compound & symmetry & system & functional & remark & result \\
\hline
silanol-terminated SiO$_2$(101) in the α-cristobalite structure, α$_{OH}$ = 4.9 OH/nm² (single silanols only) & - & reaction O-H* + SiMe3Cl → O-SiMe2Cl* + CH4 (first ligand exchange), 1.63 nm² slab cell & ωB97M-V//r2SCAN+rVV10 & not checked against measurements; other bonds change too & energy of the separated products relative to the separated reactants -1.52 eV; energy change from separated reactants to products still adsorbed on the surface -1.63 eV; E$_{des}$ of the gaseous product 0.11 eV \\
clean surface of InGaZnO$_4$ in the amorphous phase & - & F atom (in C5HF6O2; bonded to C; one of 6 alike) of reacted hexafluoroacetylacetone (enol) (split into C5HF6O2 (on In and Zn) and H (on O)), 0.86 nm⁻² coverage & r2SCAN+rVV10 & one small patch, and a learned potential made the glass; other products may be lower & bonded F–C distance 1.35 Å; vertical distance above the highest heavy atom of the adsorbate-free surface 1.8 Å \\
substrate-free film of 2 cation planes cleaved parallel to (111) from a rhombohedral HfO$_2$ crystal (R3) & - & orientation given for a 5.1 × 5.1 × 5.1 Å bulk cell, uncapped, face labels follow the film's initial, as-cut polarization & one-shot HSE06 on r2SCAN+rVV10 orbitals and geometries & not checked against measurements; the film left that phase as it relaxed, and what it became depends on the search; the k-mesh can miss a band edge & ionisation potential at the positive polar surface 7.98 eV; IP (P⁻ surface) 7.98 eV; electron affinity (positive polarization face) 1.66 eV; χ (P⁻ surface) 1.66 eV; computed E$_{gap}$ (counting any surface states) 6.31 eV \\
ruthenium metal & Fm$\bar{3}$m, #225 & P on Ru's site at the intrinsic stacking fault on (111), referenced to the corresponding site in the bulk crystal & r2SCAN (VASP) & not checked against measurements; the reference site may not be converged & site energy at 1.1 Å from the fault center (hexagonal stacking) 0.347 eV; site energy at 3.2 Å from the fault center (cubic stacking) 0.150 eV; site energy at 5.4 Å from the fault center (cubic stacking) -0.022 eV; site energy at 9.8 Å from the fault center (cubic stacking) -0.037 eV \\